Simulation summary

* Sn3Sb4 in C2/m, Ga substituting for Sn (site 1 of 3), 1 in 18: GGA-PBEsol substitution energy E_sub 0.06 eV
* pyrite-type PbO2 in Pa-3, (001) surface, 8.1 Å film: r²SCAN+rVV10 conduction band minimum below the vacuum level 7.08 eV